Zr₆CrSb₂ in P6̄2m, hexagonal (-0.5% axial strain in the [11̄00] direction) was studied in r2SCAN meta-GGA, where its density of states within about 0.2 eV of the Fermi energy equals 0.844 states/eV per atom, its strain energy E_s equals 0.091 meV per atom and its uniaxial stress σ (positive in tension) equals -0.318 GPa. ZrW₂NbC₄ in C2/m, monoclinic ((001) in-plane biaxial strain of +2.4%, no out-of-plane cell relaxation) was studied in mBEEF, where its density of states within about 0.2 eV of the Fermi energy equals 0.275 states/eV per atom. Within r2SCAN meta-GGA, Au₃Mg in I4/mmm, tetragonal (+2% axial strain in the [001] direction) is found to have a density of states within about 0.2 eV of the Fermi energy of 0.285 states/eV per atom, an average Fermi velocity of 11.99 10⁵ m/s, a strain energy E_s of 1.149 meV per atom and a uniaxial stress σ (positive in tension) of 1.143 GPa. TiRh₂Al in Fm3̄m, cubic was studied in HSE06 hybrid DFT, where its density of states within about 0.2 eV of the Fermi energy equals 0.469 states/eV per atom and its average Fermi velocity equals 4.592 10⁵ m/s. Mg₄NiPd₂Ag in R3̄m, rhombohedral was studied in DFT (PBEsol), where its density of states within about 0.2 eV of the Fermi energy equals 0.425 states/eV per atom. Sr₂RhCoSi₂ in P4̄m2, tetragonal was studied in HSE06 hybrid DFT, where its density of states within about 0.2 eV of the Fermi energy equals 0.357 states/eV per atom. FeCo5Ga2 in I4/mmm (+1% uniaxial strain along [100]) was studied in DFT (PBEsol), where its density of states within about 0.2 eV of the Fermi energy equals 0.941 states/eV per atom, its spin polarization P close to the Fermi level equals -57.20 %, its highest spin moment of any atom equals 2.695 Bohr magnetons, its strain energy E_s equals 0.642 meV per atom and its uniaxial stress σ (positive in tension) equals 1.999 GPa. Within r2SCAN+D3(BJ), Hf2S2SeTe in Cm (at 1 GPa) is found to have a density of states within about 0.2 eV of the Fermi energy of 0.060 states/eV per atom. Within r2SCAN meta-GGA, Sc3O in P6322 (+1.5% biaxial strain in the (0001) plane, other dimensions held) is found to have a density of states within about 0.2 eV of the Fermi energy of 1.256 states/eV per atom, a strain energy E_s of 4.987 meV per atom and a direction-averaged in-plane stress σ_ip (positive for tension) of 3.045 GPa. Within r2SCAN meta-GGA, CrW₃C₂N₂ in P3m1, trigonal is found to have a density of states within about 0.2 eV of the Fermi energy of 0.328 states/eV per atom, a VRH shear modulus G of 263.2 GPa, a modulus of elasticity (Hill average) of 642.6 GPa, a stiffness matrix element C11 of 694.0 GPa, a stiffness matrix element C12 of 186.7 GPa and a stiffness matrix element C13 of 215.3 GPa. Y2ZrIr3 in P4/mmm (+2% biaxial strain in the (001) plane) was studied in BLYP (remark: doubtful), where its density of states within about 0.2 eV of the Fermi energy equals 0.629 states/eV per atom. Within DFT (PBEsol), Ca₂Ir₄InGe₃ in P4̄m2, tetragonal (-1.2% axial strain in the [001] direction) is found to have a density of states within about 0.2 eV of the Fermi energy of 0.438 states/eV per atom, a strain energy E_s of 0.611 meV per atom and a uniaxial stress σ (positive in tension) of -1.216 GPa. Within HSE06 hybrid DFT, Sn2Si4GeC in Pm (at 4.5 GPa) is found to have a density of states within about 0.2 eV of the Fermi energy of 0.037 states/eV per atom. Within SCAN+rVV10, CaCuAs in P6̄m2, hexagonal is found to have a density of states within about 0.2 eV of the Fermi energy of 0.257 states/eV per atom and an average Fermi velocity of 4.233 10⁵ m/s. Within HSE06 hybrid DFT, Y4Pt4Ga in C2/m is found to have a density of states within about 0.2 eV of the Fermi energy of 0.432 states/eV per atom. Within DFT (PBEsol), Co₂Ag₂Ir₃ in Cm, monoclinic (under biaxial strain of +1.6% in the (001) plane) is found to have a density of states within about 0.2 eV of the Fermi energy of 1.152 states/eV per atom, a spin polarization P close to the Fermi level of -16.95 %, a highest spin moment of any atom of 1.723 Bohr magnetons, a strain energy E_s of 5.399 meV per atom and a direction-averaged in-plane stress σ_ip (positive for tension) of 3.690 GPa. Within LAK, Ru3Ga in Fm-3m (on the lattice of Co3Ga) is found to have a density of states within about 0.2 eV of the Fermi energy of 0.978 states/eV per atom and an average Fermi velocity of 2.412 10⁵ m/s. Within TM, CuInGe₂O₆ in R3, rhombohedral is found to have a density of states within about 0.2 eV of the Fermi energy of 0.453 states/eV per atom. Ge₃Si₄C₃ in Cm, monoclinic (under biaxial strain of +1.5% in the (100) plane) was studied in LAK, where its density of states within about 0.2 eV of the Fermi energy equals 0.069 states/eV per atom. Within PBEsol+SOC, GdMn2Si2 in I4/mmm (+1.6% biaxial strain in the (001) plane, other dimensions held) is found to have a density of states within about 0.2 eV of the Fermi energy of 0.574 states/eV per atom, a highest spin moment of any atom of 6.724 Bohr magnetons and a maximum absolute site-resolved orbital moment m_orb of 0.030 Bohr magnetons. Within DFT (PBEsol), C11b Cr₂Al in I4/mmm, tetragonal (under 6 GPa) is found to have a density of states within about 0.2 eV of the Fermi energy of 0.842 states/eV per atom and an average Fermi velocity of 2.766 10⁵ m/s. Within DFT (PBEsol), Rh8CuNi in P4/mmm (at 16 GPa) is found to have a density of states within about 0.2 eV of the Fermi energy of 1.251 states/eV per atom. Within DFT (PBEsol), ScPdSn in P6̄2m, hexagonal (+2% axial strain in the [0001] direction) is found to have a density of states within about 0.2 eV of the Fermi energy of 0.344 states/eV per atom, a strain energy E_s of 1.475 meV per atom and a uniaxial stress σ (positive in tension) of 1.248 GPa. Within HSE03, W2N3 in P63/mmc (at 4.5 GPa) is found to have a density of states within about 0.2 eV of the Fermi energy of 0.292 states/eV per atom.